Computed values

Q: What does r2SCAN meta-GGA give for a complex of a Ga monovacancy and interstitial H in InGaZnO₄ (IGZO) [P2/m] (Ga and Zn ordered in rows, charge -2, Cs symmetry, local vibrational mode: the 3rd highest of 3, a bend or wag of H across its bond to O)?
A: The ν_harm is 820 cm^-1 and the harmonic vibrational frequency with ¹⁸O substituted for ¹⁶O at an O site 0.98 Å from the defect H atom is 816 cm^-1.

Q: What does DFT (PBEsol) give for the band of the Si-H stretch of SiH bonded to three Ge (mixed with the Si-H stretch of SiH bonded to two Ge and Si; one mode per cell) at the reacting site before the step Si-H* + Hf(NMe2)4 → Si-Hf(NMe2)3* + HNMe2 on hydrogen-covered (100) face of Si₀.₅Ge₀.₅ (2×1 phase, one H bound to each dimer atom) (1.2 nm² supercell) (remark: one random arrangement of the alloy)?
A: The ν̃_harm is 2094 cm^-1.

Task: estimate the RPBE at r2SCAN's lattice result for N on O's site next to P on Si's site in α-quartz SiO2 [P3221] (charge 0, C1 symmetry, local vibrational mode: the highest of 3, shared by the defect's P and N) (remark: its lab check passed, but had no case like this).
Answer: ν_harm 1353 cm^-1

Task: estimate the r2SCAN+rVV10 result for a loss peak (mostly the antisymmetric N-H stretch of hydrogen-bonded NH2 bonded to Si) in the infrared difference spectrum (after less before, reacting groups only, field normal to the surface, 20 cm-1 line width) of the step N-MoCl4* + NH3 → N-MoCl3(NH2)* + HCl (earlier: MoCl5 binds at N-H and loses Cl as HCl; one surface proton had also moved) on β-Si3N4(0001) with 6.0 NH2 and 6.0 NH per nm² (1.5 nm² cell) (remark: such values missed their lab check in r2SCAN+rVV10; the product may have lower forms).
Answer: ν̃_harm 3556 cm^-1

Task: estimate the r2SCAN+rVV10 result for the band of the bend of OH bonded to three In (the higher in wavenumber of 2 such; 3 modes per cell) at the reacting site before the step O-H* + HfCl4 → O-HfCl3* + HCl on hydroxylated cubic bixbyite In₂O₃(111) at a bridging OH coverage of 3.4 per nm² (1.8 nm² supercell) (remark: such values missed their lab check in r2SCAN+rVV10).
Answer: intensity-weighted band centre (harmonic) 644 cm^-1 and harmonic frequency of the deuterated isotopologue (D replacing H) 489 cm^-1

Q: What does HSE06 hybrid DFT give for O substituting for Se in 2H-tungsten diselenide (2H polytype, at the measured lattice, charge 0, C3v symmetry, local vibrational mode: the highest of 3)?
A: The ν_harm is 533 cm^-1.

Q: What does r2SCAN meta-GGA give for a complex of In substituting for Hf and N substituting for O in monoclinic hafnia (charge +3, at a 3-fold site of O, C1 symmetry, local vibrational mode: the 2nd highest of 2, an asymmetric O-N-O stretch) (remark: its lab check passed, but had no case like this)?
A: The ν_harm is 912 cm^-1 and the harmonic vibrational frequency with the defect's ¹⁴N replaced by ¹⁵N is 893 cm^-1.

Task: estimate the rev-vdW-DF2 result for the band of the antisymmetric Ru-O stretch of O bonded to three Ru (4 modes per cell) at the reacting site after the step O2 → O* + O* (O2 dissociates at its O-O bond) on clean (0001) surface of ruthenium (1.0 nm² supercell) (remark: such values missed their lab check in r2SCAN+rVV10; the product may have lower forms).
Answer: intensity-weighted band centre (harmonic) 411 cm^-1

Q: What does HSE06 at r2SCAN's lattice give for a complex of As substituting for Si and interstitial H in 4H-silicon carbide (4H polytype, charge 0, Cs symmetry, local vibrational mode: the 2nd highest of 3)?
A: The ν_harm is 1476 cm^-1.

Task: estimate the r2SCAN meta-GGA result for a complex of Si substituting for Ga and interstitial H in wurtzite gallium(III) nitride [P6₃mc] (charge 0, Cs symmetry, local vibrational mode: the 3rd highest of 11).
Answer: ν_harm 1347 cm^-1, ω_harm (defect H → D) 987 cm^-1 and ν̃_harm (¹⁴N → ¹⁵N at an N 1.82 Å from the defect Si) 1346 cm^-1

Q: What does DFT (PBEsol) give for the band of the torsion of CH3 bonded to N (mixed with the torsion of CH3 bonded to C; one mode per cell) at the reacting site after the step N-H* + Hf(NEtMe)4 → N-Hf(NEtMe)3* + HNEtMe on AlN(10-10) with NH₂ and H coadsorbed one per site on all first-layer Al and N atoms respectively (0.9 nm² supercell) (remark: the product may have lower forms; less sure, as it couples to atoms that were held)?
A: The ν̃_harm is 290 cm^-1.

Q: What does r2SCAN+rVV10 give for the band of the bend of OH bonded to Ge (the higher in wavenumber of 2 such; 2 modes per cell) at the reacting site after the step O-H* + SiMe3(NMe2) → O-SiMe3* + HNMe2 on Ge(100)-(2×1):H,OH (one of each per dimer, OH at the same end of every dimer in a row) (1.3 nm² supercell) (remark: the product may have lower forms)?
A: The intensity-weighted band centre (harmonic) is 1004 cm^-1 and the harmonic frequency of the deuterated isotopologue (D replacing H) is 740 cm^-1.